Computed values

NiPd (P-3m1), (4+4) SL by GGA-PBE → crystallographic density D$_{x}$ 10.27 g cm⁻³, mean nearest-neighbour distance 2.554 angstrom, lattice constant a 2.682 angstrom, lattice parameter c 17.14 angstrom, average bond length from Ni to its 12 closest atoms 2.591 angstrom, average bond length from Pd to its 12 closest atoms 2.737 angstrom
BeBrCl (Pban), (2+2) SL by PBE+D3(BJ) → atomic volume 24.6 A^3/atom
ordered Hg$_{0.5}$Zn$_{0.5}$S (R3m) by MS2 (remark: doubtful: it includes the strain energy of another functional's geometry) → formation energy -0.45 eV atom⁻¹
TaNbPb2S4 (P-3m1), 2 + 2 superlattice by GGA-PBEsol → density of states within about 0.4 eV of the Fermi energy 0.330 states/eV per atom
ordered Ga$_{0.5}$Al$_{0.5}$P (P3m1) by GGA-PBEsol → electron effective mass 0.28 mₑ
ordered Hg$_{0.5}$Mg$_{0.5}$Se$_{0.5}$Te$_{0.5}$ (Pmm2) by GGA-PBE → atomic volume 32.1 A^3/atom
MAX-phase GaNV$_{2}$ by GGA-PBE → lattice constant a 2.920 angstrom, lattice parameter c 12.75 angstrom, crystallographic density D$_{x}$ 6.545 g cm⁻³, mean nearest-neighbour distance 2.175 angstrom, average bond length from N to its 6 closest atoms 1.998 angstrom; vs lab value: c = 12.93 Å (Cr2AlC type)
Al$_{2}$GeI$_{2}$, 2D form, bilayer, 0° twist, I atop Ge by r²SCAN+D3(BJ) → density of states within about 0.2 eV of the Fermi energy 0.186 states/eV per atom
AlSe$_{4}$V (P2/m) by r²SCAN → total magnetic moment per atom 0.08 μ_B/atom
PtSe2, sheet, two layers, turned 180°, Se over a deeper Se by PW91 (remark: doubtful) → ionization energy 4.97 eV
FeI$_{2}$, 2D form, bilayer, parallel stacking, I above subsurface I by LDA → total magnetic moment per atom 1.33 μ_B/atom
GaSSbSe$_{2}$, 2D form by HSEsol → theoretical minimum direct band gap 1.810 eV
GeSSe, 2D form, bilayer, one layer rotated by 180°, Se directly above S by PBE+D3(BJ) → bilayer binding energy 0.215 J/m2
B$_{2}$CoNi (Amm2) by SCAN (remark: doubtful: it includes the strain energy of another functional's geometry) → formation energy -0.26 eV atom⁻¹
AsMn (Pnma) by PET-OMat-S (machine-learned potential) → formation energy -0.29 eV atom⁻¹; vs lab value: AsMn (P63/mmc): formation enthalpy = -13.7 kcal/mol (298 K)
MgSO (R3m) by GGA-PBEsol → atomic volume 14.4 A^3/atom
CrNbP$_{2}$W$_{2}$ (P4mm) by GGA-PBE → density of states within about 0.4 eV of the Fermi energy 0.552 states/eV per atom
ordered Sn$_{0.5}$Ge$_{0.5}$P$_{0.5}$As$_{0.5}$ (Cm) by revPBE+D3(BJ) → formation energy -0.02 eV atom⁻¹
ordered Hf$_{0.5}$Zr$_{0.5}$WC (P3m1), (1+1) SL by GGA-PBEsol → formation energy -0.43 eV atom⁻¹
BiSbSe2Te, sheet by LDA → theoretical bandgap energy 0.82 eV
Al$_{2}$AsPS$_{4}$Se$_{4}$ (P2), (1+1) SL by PBE+rVV10L → reciprocal of the direction-averaged inverse hole effective mass 0.876 mₑ
C, sheet, two layers, parallel, C over a hollow by revTPSS (remark: doubtful) → work function 4.20 eV
BiBrInP, 2D form by PBE+D3 (remark: doubtful) → work function 4.89 eV
Ti2PdPtGeSi (P-4m2), 2 + 2 superlattice by PET-MAD-S 1.6+D3(BJ) (machine-learned potential) → atomic volume 16.8 A^3/atom